Calculated properties

tetragonal AsLu₂O₈P in I4̄m2, no. 119 | B3PW91 (remark: doubtful: it includes the strain energy of another functional's geometry) | alloy formation enthalpy from the I41/amd parent compounds LuPO₄ and LuAsO₄ 5.844 meV per atom